formula	case	functional	remark	result
clean NiSi(010) slab (Miller indices referred to the Pnma cell with b shortest)	C atom (bonded to 2 H and O, and to Si of the surface) of intact adsorbed HCHO, adsorbed at an areal density of 0.89/nm²	PBEsol ΔSCF on r²SCAN+rVV10 geometries	its lab check passed, but had no case like this; the thin slab distorts; the surface is metastable, as it has a lower form	C 1s core-level binding energy relative to EF (calibrated against one experimental peak) 285.11 eV
bare W(110) slab	C atom (in C5H5Co; bonded to H, 2 C and Co; one of 5 alike) of the adsorbed product of the step Co(C5H5)(CO)* → Co(C5H5)* + CO* (earlier: CoCp(CO)2 dissociates at its bond to CO), adsorbed at an areal density of 0.88/nm²	r²SCAN ΔSCF on r²SCAN+rVV10 geometries	its lab check passed, but had no case like this; the product may have lower forms	C 1s core-level binding energy relative to EF (calibrated against one experimental peak) 284.20 eV
hydrogen-terminated germanium (111) with one hydrogen atom on each outermost germanium atom	C atom (in C3H9Si; bonded to 3 H and Si; one of 3 alike) of the adsorbed product of the step Ge-H* + SiMe3(NMe2) → Ge-SiMe3* + HNMe2, adsorbed at an areal density of 0.80/nm²	r²SCAN ΔSCF on r²SCAN+rVV10 geometries	its lab check passed, but had no case like this; the product may have lower forms	C 1s binding energy (referenced to the vacuum level of the adsorbate-free surface, calibrated to one measured line) 288.74 eV
bare Cu(100) slab	C atom (in C2H6N; bonded to 3 H and N; one of 2 alike) of reacted Sn(NMe2)4 (split into C6H18N3Sn (on Cu) and C2H6N (on Cu)), adsorbed at an areal density of 0.99/nm²	r²SCAN ΔSCF on r²SCAN+rVV10 geometries	its lab check passed, but had no case like this; other products may be lower	C 1s core-level binding energy relative to EF (calibrated against one experimental peak) 284.81 eV
pristine (010) facet of β-phase Ga2O3	C atom (in CH3; bonded to 3 H, and to Ga of the surface) of reacted AlMe2(OiPr) (split into C4H10AlO (on Ga and O) and CH3 (on Ga)), adsorbed at an areal density of 0.73/nm²	HSE06 ΔSCF on r²SCAN+rVV10 geometries	its lab check passed, but had no case like this; the surface is metastable, as it has a lower form; other products may be lower	C 1s binding energy (referenced to the vacuum level of the adsorbate-free surface, calibrated to one measured line) 289.54 eV
bare, unpassivated (-111) surface of the monoclinic polymorph of HfO2	C atom (bonded to H, 2 C and Pt; one of 4 alike) of intact adsorbed Pt(MeCp)Me3, adsorbed at an areal density of 0.76/nm²	HSE06 ΔSCF on r²SCAN+rVV10 geometries	its lab check passed, but had no case like this	C 1s binding energy (referenced to the vacuum level of the adsorbate-free surface, calibrated to one measured line) 290.20 eV
clean c-TaN(100) with a distorted structure	C atom (bonded to O and W; one of 4 alike) of intact adsorbed W(CO)6, adsorbed at an areal density of 0.65/nm²	PBEsol ΔSCF on r²SCAN+rVV10 geometries	its lab check passed, but had no case like this; the thin slab distorts; the surface is metastable, as it has a lower form; a lower magnetic state wasn't used; the slab is probably too thin, so it may be 0.4 eV off	C 1s core-level binding energy relative to EF (calibrated against one experimental peak) 286.20 eV
pristine (0001) facet of β-phase Si3N4	C atom (bonded to H and 2 C; C-C 1.36 to 1.42 Å; one of 2 alike) of intact adsorbed HfCp(NMe2)3, adsorbed at an areal density of 0.67/nm²	r²SCAN ΔSCF on r²SCAN+rVV10 geometries	its lab check passed, but had no case like this; the surface is metastable, as it has a lower form; partly dissociated, with a bond stretched by over 18%; at best metastable, as a reacted form is lower	C 1s binding energy (referenced to the vacuum level of the adsorbate-free surface, calibrated to one measured line) 289.90 eV
bare Co(0001)	C atom (bonded to 2 C and S, and to Co of the surface) of intact adsorbed PhSH, coverage 1.19 per nm²	r²SCAN ΔSCF on r²SCAN+rVV10 geometries	its lab check passed, but had no case like this; at best metastable, as a reacted form is lower	C 1s core-level binding energy relative to EF (calibrated against one experimental peak) 284.82 eV
monoclinic ZrO2(-111) hydroxylated to 4.5 bridged OH groups/nm²	C atom (in C6H16HfN2; bonded to 3 H and N; one of 2 alike) of the adsorbed product of the step O-H* + O-Hf(NEtMe)3* → (O)2Hf(NEtMe)2* + HNEtMe (earlier: Hf(NEtMe)4 binds at O-H and loses NEtMe as HNEtMe), adsorbed at an areal density of 0.75/nm²	HSE06 ΔSCF on r²SCAN+rVV10 geometries	its lab check passed, but had no case like this; the product may have lower forms	C 1s binding energy (referenced to the vacuum level of the adsorbate-free surface, calibrated to one measured line) 289.99 eV
clean (10-10) surface of GaN	C atom (bonded to O and Mo, and to N of the surface) of intact adsorbed Mo(CO)6, adsorbed at an areal density of 1.01/nm²	HSE06 ΔSCF on r²SCAN+rVV10 geometries	its lab check passed, but had no case like this; less sure, as electrons probably drifted into a level that the hole pulls down	C 1s binding energy (referenced to the vacuum level of the adsorbate-free surface, calibrated to one measured line) 292.02 eV
bare GaAs(110)	C atom (bonded to 3 H and N; C-N 1.45 Å; one of 6 alike) of intact adsorbed Sn(NMe2)4, coverage 0.74 per nm²	r²SCAN ΔSCF on r²SCAN+rVV10 geometries	its lab check passed, but had no case like this; partly dissociated, with a bond stretched by over 18%	C 1s binding energy (referenced to the vacuum level of the adsorbate-free surface, calibrated to one measured line) 290.83 eV
pristine (10-10)-oriented slab of wurtzite-phase ZnO	C atom (in C6H18N3Sn; bonded to 3 H and N; one of 6 alike) of the adsorbed product of the step Sn(NMe2)4 → Sn(NMe2)3* + NMe2*, adsorbed at an areal density of 0.75/nm²	PBEsol ΔSCF on r²SCAN+rVV10 geometries	its lab check passed, but had no case like this; the product may have lower forms	C 1s binding energy (referenced to the vacuum level of the adsorbate-free surface, calibrated to one measured line) 291.25 eV
(101) surface of α-cristobalite SiO2 with OCH3 at a coverage of 4.9 nm⁻²	C atom (in C6H6N; bonded to 2 C and N) of reacted aniline (split into C7H9N (with CH3 from the slab, with no bond to the surface) and H (on O)), adsorbed at an areal density of 0.61/nm²	HSE06 ΔSCF on r²SCAN+rVV10 geometries	its lab check passed, but had no case like this; other products may be lower	C 1s binding energy (referenced to the vacuum level of the adsorbate-free surface, calibrated to one measured line) 290.40 eV
(0001) face of SiC (4H polytype) bearing one OH per uppermost Si atom	C atom (bonded to 3 H and Al; one of 2 alike) of intact adsorbed AlMe2(OiPr), adsorbed at an areal density of 1.02/nm²	r²SCAN ΔSCF on r²SCAN+rVV10 geometries	its lab check passed, but had no case like this; an idealized termination	C 1s binding energy (referenced to the vacuum level of the adsorbate-free surface, calibrated to one measured line) 287.80 eV; ΔEB(C 1s) relative to the substrate line 0.15 eV; initial-state contribution to the substrate-referenced carbon 1s binding-energy shift -1.64 eV; C 1s core-level shift from the substrate line (final-state part only) 1.79 eV
hydrogen-free diamond(100) (2×1) symmetric-dimer surface	surface C atom (bonded to 3 C, and to C of the adsorbate; level with the adsorbate-free surface's top heavy atom) beside reacted acetic acid (split into C2H3O2 (on C) and H (on C)), adsorbed at an areal density of 0.99/nm²	PBEsol ΔSCF on r²SCAN+rVV10 geometries	other products may be lower	C 1s binding energy (referenced to the vacuum level of the adsorbate-free surface, calibrated to one measured line) 290.52 eV; ΔEB(C 1s) relative to the substrate line -0.54 eV
bare amorphous Al2O3	C atom (in C5H7O2; bonded to 3 H and C; one of 2 alike) of reacted acetylacetone (enol) (split into C5H7O2 (on Al) and H (on O)), coverage 0.90 per nm²	HSE06 ΔSCF on r²SCAN+rVV10 geometries	one small patch, and a learned potential made the glass; other products may be lower	C 1s binding energy (referenced to the vacuum level of the adsorbate-free surface, calibrated to one measured line) 291.33 eV
bare Mo(110) slab	C atom (bonded to N and 3 C; one of 2 alike) of intact adsorbed W(NtBu)2(NMe2)2, adsorbed at an areal density of 0.65/nm²	r²SCAN ΔSCF on r²SCAN+rVV10 geometries	its lab check passed, but had no case like this; partly dissociated, with a bond stretched by over 18%; at best metastable, as a reacted form is lower	C 1s core-level binding energy relative to EF (calibrated against one experimental peak) 285.94 eV
bare Si(111), with adatoms and rest atoms (2×2)	C atom (bonded to 3 H and Si; C-Si 1.85 Å; one of 2 alike) of intact adsorbed SiMe3(NMe2), coverage 0.65 per nm²	PBEsol ΔSCF on r²SCAN+rVV10 geometries	its lab check passed, but had no case like this; the real surface's full reconstruction is left out	C 1s binding energy (referenced to the vacuum level of the adsorbate-free surface, calibrated to one measured line) 289.78 eV
a-Ta2O5 (4.7 OH/nm²)	C atom (in C6H18N3Ta; bonded to 3 H and N; one of 6 alike) of the adsorbed product of the step O-H* + O-Ta(NMe2)4* → (O)2Ta(NMe2)3* + HNMe2 (earlier: Ta(NMe2)5 binds at O-H and loses NMe2 as HNMe2), adsorbed at an areal density of 0.79/nm²	PBEsol ΔSCF on r²SCAN+rVV10 geometries	its lab check passed, but had no case like this; one small patch, and a learned potential made the glass; the surface is metastable, as it has a lower form; the product may have lower forms	C 1s binding energy (referenced to the vacuum level of the adsorbate-free surface, calibrated to one measured line) 290.53 eV
hydroxylated anatase TiO2(001), with 4.7 terminal OH per nm²	C atom (bonded to N and 2 C; C-N 1.37 Å, C-C 1.40 to 1.41 Å) of intact adsorbed benzotriazole, coverage 0.78 per nm²	r²SCAN ΔSCF on r²SCAN+rVV10 geometries	its lab check passed, but had no case like this; the real surface's full reconstruction is left out	C 1s binding energy (referenced to the vacuum level of the adsorbate-free surface, calibrated to one measured line) 291.25 eV
p(2×2) asymmetric-dimer phase of clean Si0.5Ge0.5(100)	C atom (in CH3; bonded to 3 H, and to Si of the surface) of reacted Pt(MeCp)Me3 (split into C8H13Pt (on Ge and Si) and CH3 (on Si)), adsorbed at an areal density of 0.82/nm²	PBEsol ΔSCF on r²SCAN+rVV10 geometries	its lab check passed, but had no case like this; one random arrangement of the alloy; other products may be lower	C 1s binding energy (referenced to the vacuum level of the adsorbate-free surface, calibrated to one measured line) 288.76 eV
hydroxylated hexagonal La2O3(0001) surface at a coverage of 10.0 OH nm⁻²	C atom (in CH4AlO; bonded to 3 H and Al) of the adsorbed product of the step O-AlMe2* + H2O → O-AlMe(OH)* + CH4 (earlier: AlMe3 monomer binds at O-H and loses Me as CH4), adsorbed at an areal density of 0.83/nm²	PBEsol ΔSCF on r²SCAN+rVV10 geometries	its lab check passed, but had no case like this; one of several forms of this termination; the surface is metastable, as it has a lower form; the product may have lower forms; a little less sure, as it converged slowly	C 1s binding energy (referenced to the vacuum level of the adsorbate-free surface, calibrated to one measured line) 287.85 eV
Ru(0001)-(2×2) with 0.25 ML of O in hcp sites	C atom (bonded to 3 H and C; 2.9 Å above the adsorbate-free surface's top heavy atom; one of 2 alike) of intact adsorbed SiH2(NEt2)2, adsorbed at an areal density of 0.57/nm²	RPBE ΔSCF on r²SCAN+rVV10 geometries	its lab check passed, but had no case like this; partly dissociated, with a bond stretched by over 18%; at best metastable, as a reacted form is lower; a bond of the surface opens	C 1s core-level binding energy relative to EF (calibrated against one experimental peak) 285.09 eV
AlN(0001), with OH on three in four of the top Al atoms and H2O on the rest	C atom (in C2H3O2; bonded to 2 O and C) of reacted acetic acid (split into C2H3O2 (on Al) and H (on O)), coverage 1.00 per nm²	r²SCAN ΔSCF on r²SCAN+rVV10 geometries	its lab check passed, but had no case like this; the slab has an unscreened polarization field; the surface is metastable, as it has a lower form; the slab's own field lowers the top's lines by roughly 0.55 eV against the substrate's; other products may be lower; less sure, as electrons probably drifted into a level that the hole pulls down	C 1s binding energy (referenced to the vacuum level of the adsorbate-free surface, calibrated to one measured line) 294.00 eV
a-InGaZnO4 (6.9 OH/nm²)	C atom (in C8H20N2OTa; bonded to 3 H and C; one of 5 alike) of the adsorbed product of the step O-Ta(NtBu)(NEt2)2* + H2O → O-Ta(NtBu)(NEt2)(OH)* + HNEt2 (earlier: Ta(NtBu)(NEt2)3 binds at O-H and loses NEt2 as HNEt2), adsorbed at an areal density of 0.86/nm²	r²SCAN ΔSCF on r²SCAN+rVV10 geometries	its lab check passed, but had no case like this; one small patch, and a learned potential made the glass; the surface is metastable, as it has a lower form; the product may have lower forms	C 1s binding energy (referenced to the vacuum level of the adsorbate-free surface, calibrated to one measured line) 289.04 eV
bare Rh(111) slab	C atom (bonded to 3 H and O; one of 4 alike) of intact adsorbed Ti(OMe)4, adsorbed at an areal density of 1.01/nm²	r²SCAN ΔSCF on r²SCAN+rVV10 geometries	its lab check passed, but had no case like this	C 1s core-level binding energy relative to EF (calibrated against one experimental peak) 285.47 eV
bare C54-phase TiSi2(001)	C atom (bonded to 3 H and N; C-N 1.47 Å; one of 4 alike) of intact adsorbed Sn(NMe2)4, adsorbed at an areal density of 0.64/nm²	PBEsol ΔSCF on r²SCAN+rVV10 geometries	its lab check passed, but had no case like this; the thin slab distorts; the surface is metastable, as it has a lower form; partly dissociated, with a bond stretched by over 18%; at best metastable, as a reacted form is lower	C 1s core-level binding energy relative to EF (calibrated against one experimental peak) 285.38 eV
clean (111) surface of Cu2O	C atom (in C2F3O2; bonded to 2 O and C) of reacted CF3COOH (split into C2F3O2 (on Cu) and H (on O)), adsorbed at an areal density of 0.81/nm²	r²SCAN ΔSCF on r²SCAN+rVV10 geometries	its lab check passed, but had no case like this; another termination may be more stable; the surface is metastable, as it has a lower form; includes a rearrangement of the slab; other products may be lower; less sure, as electrons probably drifted into a level that the hole pulls down	C 1s binding energy (referenced to the vacuum level of the adsorbate-free surface, calibrated to one measured line) 293.03 eV
bare Ti(0001) slab	C atom (in C5H14NSi; bonded to 3 H and Si; one of 3 alike) of reacted SiMe3(NMe2) (split into C5H14NSi (on Ti) and H (on Ti)), adsorbed at an areal density of 0.84/nm²	RPBE ΔSCF on r²SCAN+rVV10 geometries	its lab check passed, but had no case like this; other products may be lower; the hole is probably overscreened in this small cell; a charge-transfer final state, so the main line may lie higher	C 1s core-level binding energy relative to EF (calibrated against one experimental peak) 285.24 eV
In2O3(111) (bixbyite, fluorinated, bridging F at 3.4 nm⁻²)	C atom (in C5H7O2; bonded to 3 H and C; one of 2 alike) of reacted acetylacetone (enol) (split into C5H7O2 (on In) and H (on O)), adsorbed at an areal density of 0.56/nm²	r²SCAN ΔSCF on r²SCAN+rVV10 geometries	its lab check passed, but had no case like this; other products may be lower	C 1s binding energy (referenced to the vacuum level of the adsorbate-free surface, calibrated to one measured line) 290.22 eV
clean (100) surface of MgO	C atom (bonded to O and Mo; one of 5 alike) of intact adsorbed Mo(CO)6, adsorbed at an areal density of 0.71/nm²	PBEsol ΔSCF on r²SCAN+rVV10 geometries	its lab check passed, but had no case like this; a bond of the surface opens; less sure, as electrons probably drifted into a level that the hole pulls down	C 1s binding energy (referenced to the vacuum level of the adsorbate-free surface, calibrated to one measured line) 291.13 eV